First-principles data

According to r2SCAN+SOC, the (10-11) surface of YSi2 (space group P6/mmm) (7.8 Å film) (remark: doubtful: it includes the strain energy of another functional's geometry) has a surface energy γ of 0.61 J m⁻². At the DFT (PBEsol) level, a Pd substitutional on Cu (PdCu) in Ni2CuAl3 (space group P4/mmm) (substituted fraction x = 1/4) shows a substitutional energy of -1.27 eV. At the HISS level, the (001) facet of RhSn4 (space group I4_1/acd) (11.6 Å slab) shows a work function of 4.55 eV. At the DFT (r2SCAN) level, MgNi9Ge2 (space group P4/mmm) shows a lattice constant a of 3.560 Å and a length of lattice vector c of 10.66 Å. According to M05-2X, cesium strontium trifluoride (space group R-3c) has a computed widest gap in the density of states around EF of 11.95 eV and a computed energy of the lowest unoccupied state relative to the highest occupied state of 11.95 eV. At the PET-MAD-S 1.6 (machine-learned potential) level, the (11-20) facet of Pt2PdGe4 (space group R-3m) (7.9 Å slab) shows a surface energy γ of 1.03 J m⁻². At the SevenNet-0 (machine-learned potential) level, the (11-20) surface of V4C3 (space group R-3m) (7.2 Å film) shows a surface energy γ of 2.98 J m⁻². According to hybrid DFT (HSE06), the (11-20) facet of Eu2PI (space group R-3m) (4.3 Å slab) has a conduction band minimum below the vacuum level of 1.90 eV. According to r2SCAN+D3(BJ), V2Se (space group P4/nmm) has an average volume per atom of 15.5 A^3/atom. At the r2SCAN-L level, Ti8C5O3 (space group R-3m) shows an average DOS within approximately ±0.4 eV of the Fermi level of 0.371 states/eV per atom. At the mBEEF level, the (0001) facet of Ca3Sn (space group P6_3/mmc) (11.1 Å slab) shows a work function of 3.19 eV. At the DFT (PBEsol) level, a neutral As-on-In antisite defect (AsIn) (next to 3 As and 1 P) in InAl2PAs2 (space group P3m1) (48-atom simulation cell) shows a computed widest gap in the density of states around EF of 0.524 eV and a computed energy of the lowest unoccupied state relative to the highest occupied state of 0.524 eV.